Computed values

Compound & Case & Functional & Remark & Bond length Cl-Mo [Å] & Hydrogen-bond length from H to its acceptor (accepted from O) [Å] & Height above the adsorbate-free surface's top heavy atom [Å] \\
\hline
hydroxylated α-cristobalite SiO$_{2}$(101) (single silanols, 4.9 OH/nm²) & Cl atom (in Cl2HMoO2; bonded to Mo; accepting an H bond from O; one of 2 alike) of the adsorbed product of the step O-MoOCl3* + H2O → O-MoOCl2(OH)* + HCl (earlier: MoOCl4 binds at O-H and loses Cl as HCl), coverage 0.61 per nm² & r²SCAN+rVV10 & the product may have lower forms & 2.38 & 2.37 & 2.7 \\